LDA predicts that cubic MgLaAgIn (space group F-43m) has a near-Fermi-level density of states (DOS, window half-width ≈ 0.2 eV) of 0.431 states/eV per atom, a Fermi-surface average of vF of 6.404 10⁵ m/s, a G_VRH of 20.55 GPa, a VRH Young's modulus of 55.89 GPa, a second-order elastic constant C11 of 87.18 GPa and a second-order elastic constant C12 of 56.12 GPa. PBEsol gives tetragonal PdPt3Zn4 (space group P4/mmm) a near-Fermi-level density of states (DOS, window half-width ≈ 0.2 eV) of 0.199 states/eV per atom, a G_VRH of 67.94 GPa, a VRH Young's modulus of 182.5 GPa, a second-order elastic constant C11 of 310.7 GPa, a second-order elastic constant C12 of 108.5 GPa and a second-order elastic constant C13 of 172.4 GPa. LDA predicts that trigonal ZrAg5O3 (space group P31m) has a near-Fermi-level density of states (DOS, window half-width ≈ 0.2 eV) of 0.152 states/eV per atom. r2SCAN+D3(BJ)-ATM gives C54 titanium digermanide (space group Fddd) ((100) biaxial strain, ε∥ = +2%, ε⊥ = 0) a near-Fermi-level density of states (DOS, window half-width ≈ 0.2 eV) of 0.359 states/eV per atom, a ΔE vs. the undeformed cell of 12.59 meV atom⁻¹ and a ⟨σ∥⟩ (tension positive) of 6.076 GPa.